First-principles data

## LiZrRhPb in F$\bar{4}$3m
PBEsol results
cell volume per atom: 17.0 Å³/atom

## Hf$_3$PAs in Cmcm
PBEsol results
cell volume per atom: 19.0 Å³/atom